Simulation summary

| formula | system | method | remark | result |
|---|---|---|---|---|
| clean (0001) facet of Ru | reaction C8H10N* + H2 → PhNMe2 + H* at a full inhibitor layer of N,N-dimethylaniline (bound by PhNMe2 → C8H10N* + ½ H2; 1.9 per nm²), 1.57 nm² slab cell, gas phase at 10 Pa | transition-state theory on r²SCAN+rVV10 | this method missed its lab check on layers' densities and losses; a lower path may exist; the saddle may be that of another motion | Arrhenius activation energy of the reaction from the adsorbed state (250 °C) 0.52 eV; log10 of the prefactor of the reaction from the adsorbed state in s⁻¹ (250 °C) 11.9; log10 of the rate constant of the reaction from the adsorbed state in s⁻¹ (250 °C) 7.0; log10 of the reverse rate constant in s⁻¹ (250 °C) 2.4; log10 of the reaction probability per collision (250 °C) -12.8 |
| amorphous Al2O3 with 7.2 OH/nm² | reaction O-[C3H9Si]* + WOCl4 → O-WCl4(O[C3H9Si])* at a full inhibitor layer of (dimethylamino)trimethylsilane (bound by SiMe3(NMe2) + H* → SiC3H9* + C2H7N; 2.7 per nm²), simulation cell cross-section 1.11 nm² | HSE06-D3(BJ)//r²SCAN+rVV10 | not checked against measurements; one patch of a glass that a learned potential made; the slab has a lower form | transition-state energy (relative to the separated reactants) 0.82 eV; activation barrier (from the adsorbed state) 1.70 eV; reaction energy (from the separated reactants to the adsorbed products) -1.06 eV |
| 2×1 reconstruction of Si(100) with one NH2 and one H coadsorbed on each dimer and NH2 at the same end of every dimer in a row | reaction N-H* + RuO4 → N-RuO3(OH)*, simulation cell cross-section 1.18 nm² | r²SCAN+rVV10 | - | length of the new H-O bond in the product 0.97 Å; length of the new Ru-N bond in the product 2.19 Å |
| methylated amorphous SiO2 (a model of SiOCH), with 2.8 Si-CH3 and 1.4 OH per nm², carrying the product of O-H* + Ru(acac)2(CO)2 → O-Ru(acac)(CO)2* + Hacac | reaction Ru(acac)(CO)2* + H2 → RuH(CO)2* + Hacac, 1.45 nm² cell | r²SCAN+rVV10 | one patch of a glass that a learned potential made; the slab may have a lower form | zero-point correction to the transition-state energy (relative to the separated reactants) 0.11 eV |
| clean (100)-oriented TiN surface | reaction MoCl5 → MoCl4* + Cl* at a full inhibitor layer of methanesulfonic acid (bound by MeSO3H → CH3SO3* + ½ H2; 5.6 per nm²), simulation cell cross-section 1.78 nm² | rev-vdW-DF2//r²SCAN+rVV10 | not checked against measurements; from a constrained structure, not a true saddle | transition-state energy (relative to the separated reactants) 3.72 eV; shift of the transition-state energy by the inhibitor (inhibited less uninhibited surface, each at its best site) 8.55 eV |
| amorphous WO3 with 4.1 OH/nm² (model of the native oxide on W) | reaction C5H13O2Si* + H* → C3H8 + C2H6O2Si* at a full inhibitor layer of trimethoxy(propyl)silane (bound by Si(nPr)(OMe)3 + H* → SiC5H13O2* + CH4O; 2.0 per nm²), simulation cell cross-section 1.46 nm² | transition-state theory on optB88-vdW//r²SCAN+rVV10 | r2SCAN+rVV10 missed its lab check on layers' densities and losses; a higher saddle may lie on the way; a lower path may exist; one patch of a glass that a learned potential made; with estimated vibrations | log10 of the rate constant of the forward reaction in s⁻¹ (250 °C) -6.7 |
| disordered RuO2 layer on Ru(0001), with 3.8 OH per nm² (a model of ruthenium's native oxide), carrying the product of O-H* + RuO4 → O-RuO3(OH)* | reaction RuO3(OH)* + H2 → RuHO2(OH)2*, 1.57 nm² slab cell, gas phase at 10 Pa | transition-state theory on rev-vdW-DF2//r²SCAN+rVV10 | not checked against measurements; its electronic state is in doubt; one patch of a glass that a learned potential made; the product can fall back, so it assumes a further step that takes 1 s; the reference surface relaxed to a lower form; the surface rearranged as it relaxed; with estimated vibrations | log10 of the net rate per site in s⁻¹, ignoring competing reactions (150 °C) -9.8; log10 of the net rate per site in s⁻¹, ignoring competing reactions (250 °C) -9.5; log10 of the net rate per site in s⁻¹, ignoring competing reactions (350 °C) -9.6; log10 of the net rate per site in s⁻¹, ignoring competing reactions (450 °C) -9.7 |
| amorphous HfO2 with 6.7 OH/nm² | ZrCl4 adsorbed on a full inhibitor layer of aniline (bound by aniline + OH* → C6H6N* + H2O; 4.2 per nm²), less one molecule per cell,, simulation cell cross-section 1.19 nm² | r²SCAN+rVV10 | one patch of a glass that a learned potential made | shortest distance from the molecule's Cl to the surface's Hf 3.13 Å; shortest distance from the molecule's Zr to the surface's O 2.13 Å; height of the precursor's Zr above the undisturbed layer's top heavy atom -3.8 Å; net Bader charge of the adsorbed molecule -0.14 e |
| amorphous Si3N4 with 4.3 NH2 and 4.3 NH per nm² | reaction N-H* + Y(MeCp)3 → N-Y(MeCp)2* + MeCpH (Y(MeCp)3 = tris(methylcyclopentadienyl)yttrium), 1.16 nm² cell | r²SCAN+rVV10 | this method missed its lab check on barriers; its edge-sharing tetrahedra may be unusually reactive; one patch of a glass that a learned potential made; the reference surface relaxed to a lower form; the slab has a lower form | activation barrier (from the adsorbed state) 1.21 eV; transition-state energy (relative to the separated reactants) -0.24 eV |
| amorphous MoO3 with 4.1 OH per nm² (a model of molybdenum's native oxide), carrying the product of O-H* + MoO2(acac)2 → O-MoO2(acac)* + Hacac | H2 adsorbed, 1.46 nm² slab cell, gas phase at 10 Pa | transition-state theory on optB88-vdW//r²SCAN+rVV10 | not checked against measurements; one patch of a glass that a learned potential made; the precursor's own reaction is doubtful | log10 of the equilibrium fractional coverage by the intact molecule, ignoring reactions (250 °C) -6.8 |
| clean (110) facet of Mo | reaction [C8H18O3P]* + Mo(CO)6 → [C8H18O3P]Mo(CO)5* + CO at a full inhibitor layer of octylphosphonic acid (bound by OctPO3H2 → PC8H18O3* + ½ H2; 5.9 per nm²), 1.54 nm² slab cell, gas phase at 10 Pa | transition-state theory on rev-vdW-DF2//r²SCAN+rVV10 | not checked against measurements; from a constrained structure, not a true saddle; with estimated vibrations | Arrhenius activation energy of the reaction from the adsorbed state (250 °C) 12.03 eV; log10 of the rate constant of the reaction from the adsorbed state in s⁻¹ (250 °C) -106.9; log10 of the reaction probability per collision (250 °C) -121.5 |
| wurtzite-structure (B4) CoO(0001) with 5.7 bridging OH per nm², standing in for the native oxide of cobalt | reaction [C4H10O3P]* + Ru(tmm)(CO)3 → [C4H10O3P]Ru(tmm)(CO)2* + CO (Ru(tmm)(CO)3 = tricarbonyl(trimethylenemethane)ruthenium) at a full inhibitor layer of butylphosphonic acid (bound by BuPO3H2 → PC4H10O3* + H*; 2.8 per nm²), simulation cell cross-section 1.40 nm² | r²SCAN+rVV10 | not checked against measurements; an unconfirmed saddle | transition-state energy (relative to the separated reactants) 1.25 eV; activation barrier (from the adsorbed state) 1.87 eV |
| clean (110) facet of W | reaction [C3H2N2]H* + MoCl5 → [C3H2N2]MoCl4* + HCl at a full inhibitor layer of imidazole (bound by imidazole → C3H3N2* + ½ H2; 6.1 per nm²), simulation cell cross-section 1.48 nm² | rev-vdW-DF2//r²SCAN+rVV10 | not checked against measurements; from a constrained structure, not a true saddle; the adsorbed precursor is ionized, so this holds only at about one per cell | activation barrier (from the adsorbed state) 2.36 eV |
| Cu2O(100) with bridging OH at an areal density of 5.6/nm², standing in for copper's native oxide | reaction HfCl4 → HfCl4* (between the inhibitors) at a full inhibitor layer of 3-hexyne (bound by hexyne + H* → C6H11*; 2.8 per nm²), 1.43 nm² slab cell, gas phase at 10 Pa | transition-state theory on HSE06-D3(BJ)//r²SCAN+rVV10 | not checked against measurements; a lower path may exist; from a constrained structure, not a true saddle; the top may be a constrained point on the way into the layer; with estimated vibrations | log10 of the net rate per site in s⁻¹, ignoring competing reactions (150 °C) -2.7; log10 of the net rate per site in s⁻¹, ignoring competing reactions (250 °C) -0.2; log10 of the net rate per site in s⁻¹, ignoring competing reactions (350 °C) -0.1 |
| clean (110) facet of Cu | HfCl4 adsorbed on a full inhibitor layer of aniline (bound by aniline → C6H6N* + ½ H2; 3.7 per nm²), less one molecule per cell,, simulation cell cross-section 1.08 nm² | optB88-vdW//r²SCAN+rVV10 | not checked against measurements | molecular adsorption energy (negative if bound) -2.17 eV |
| clean NiSi(010) (Pnma setting, b the shortest axis) | reaction [C6H5N]H* + Ru(EtCp)2 → [C6H5N]Ru(EtCp)* + EtCpH (Ru(EtCp)2 = bis(ethylcyclopentadienyl)ruthenium) at a full inhibitor layer of aniline (bound by aniline → C6H6N* + H*; 2.7 per nm²), less one molecule per cell,, 1.13 nm² slab cell, gas phase at 10 Pa | transition-state theory on rev-vdW-DF2//r²SCAN+rVV10 | not checked against measurements; crowded by its periodic images; from a constrained structure, not a true saddle; the slab has a lower form; with estimated vibrations | log10 of the rate constant of the reaction from the adsorbed state in s⁻¹ (250 °C) -24.9 |
| amorphous InGaZnO4 with 6.9 OH/nm² | reaction O-H* + Ru(EtCp)2 → O-Ru(EtCp)* + EtCpH (Ru(EtCp)2 = bis(ethylcyclopentadienyl)ruthenium) at a full inhibitor layer of aniline (bound by aniline + OH* → C6H6N* + H2O; 4.3 per nm²), 1.16 nm² slab cell, gas phase at 10 Pa | transition-state theory on rev-vdW-DF2//r²SCAN+rVV10 | not checked against measurements; a higher saddle may lie on the way; one patch of a glass that a learned potential made; the slab has a lower form; with estimated vibrations | log10 of the net rate per site in s⁻¹, ignoring competing reactions (150 °C) -41.2; log10 of the net rate per site in s⁻¹, ignoring competing reactions (250 °C) -33.6; log10 of the net rate per site in s⁻¹, ignoring competing reactions (350 °C) -28.5 |